Calculated properties

Formula & Case & Theory & Remark & Result \\
\hline
RhO(CH$_{2}$CHCH$_{2}$)* → RhO* + CH$_{2}$CHCH$_{2}$* on Rh(100) & - & harmonic transition-state theory on optB88-vdW//rev-vdW-DF2 & the same calculation in rev-vdW-DF2 missed its lab check on barriers & log10 of the forward rate constant in s⁻¹ (200 °C) 10.2; log10 of the forward rate constant in s⁻¹ (300 °C) 10.8; log10 of the forward rate constant in s⁻¹ (400 °C) 11.2; log10 of the backward rate constant in s⁻¹ (300 °C, per site at unit coverages) 10.1 \\
the reaction (CH3)3CNH2* → (CH3)3CNH* + H* on Mo(110) precovered with 2.9 (CH3)3CN per nm² & 1.75 nm² cell & harmonic transition-state theory on r²SCAN+rVV10//rev-vdW-DF2 & the same calculation in rev-vdW-DF2 missed its lab check on clean surfaces' barriers; may be too fast, as any rise to the separated fragments isn't counted & log10 of the forward rate constant in s⁻¹ (200 °C) 5.8; log10 of the forward rate constant in s⁻¹ (300 °C) 7.1; log10 of the forward rate constant in s⁻¹ (400 °C) 8.0; log10 of the reaction probability per collision from the gas (300 °C, if the layer doesn't block it) -6.6 \\
elementary step H$_{2}$O* → OH* + H* on Ru(10$\bar{1}$5) precovered with 1.8 cyclopentadienyl groups per nm² & slab area 1.69 × 10⁻¹⁴ cm² per cell & harmonic transition-state theory on optB88-vdW//rev-vdW-DF2 & the same calculation in rev-vdW-DF2 missed its lab check on clean surfaces' barriers & log10 of the forward rate constant in s⁻¹ (200 °C) 7.5; log10 of the forward rate constant in s⁻¹ (300 °C) 8.4; log10 of the forward rate constant in s⁻¹ (400 °C) 9.0; log10 of the backward rate constant in s⁻¹ (300 °C, per site at unit coverages) -0.9 \\
the reaction CH3CHCH* → CH3CCH* + H* on Ir(100) & - & harmonic transition-state theory on rev-vdW-DF2 & this method missed its lab check on barriers & log10 of the forward rate constant in s⁻¹ (200 °C) 13.0; log10 of the forward rate constant in s⁻¹ (300 °C) 13.1; log10 of the forward rate constant in s⁻¹ (400 °C) 13.1; log10 of the backward rate constant in s⁻¹ (300 °C, per site at unit coverages) 3.6 \\
surface decomposition of AlClI$_{2}$* to AlI$_{2}$* + Cl* on the Al termination of NiAl(100) & - & harmonic transition-state theory on RPBE//rev-vdW-DF2 & - & log10 of the forward rate constant in s⁻¹ (200 °C) 7.2; log10 of the forward rate constant in s⁻¹ (300 °C) 8.2; log10 of the forward rate constant in s⁻¹ (400 °C) 9.0; log10 of the reaction probability per collision from the gas (300 °C) 0.0 \\